Task: estimate the r2SCAN+U shifted to the HSE06 gap result for Rb4V3F10 (space group I4/mmm, tetragonal).
Answer: direct absorption onset at α = 1 μm⁻¹ 5.54 eV, calculated absorption onset relative to the band gap 1.92 eV, direct absorption onset at α = 10 μm⁻¹ 5.81 eV, optical absorption coefficient for vertical transitions at a wavelength of 589 nm 0.00 per μm and ideal solar conversion efficiency of a 0.5 micron thick PV cell without phonon-assisted absorption 0.0 %